Cu₂SiGeAs₂Te₂ (space group R3m), 1 + 1 superlattice
functional: OFR2
computed band gap: 0.00 eV